Simulation summary

| compound | case | method | result |
|---|---|---|---|
| product complex of the gas-phase ligand exchange Al(CH3CH(CH3)O)(CH3)2 + GeH4 → AlH(CH3)2 + GeH3OCH(CH3)2 | singlet | ωB97X-D3(BJ) | r_Ge–O (bond formed during the reaction) 1.84 angstrom; Mayer bond order (MBO) of the Ge–O bond created during the reaction 0.75 |
| the second intermediate in the aqueous cleavage of the Ge-O bond of Ge(OH)3-OGe(OH)3 (a cluster model of GeO2) by HF | 1 further explicit water, etchant at 1 mol/L, associative path; at this point: adduct | B3LYP-D4/C-PCM | distance between the central Ge and the leaving O 1.789 angstrom; new Ge–F bond length 1.829 angstrom; ∠(new bond, bond to LG) 93 degrees |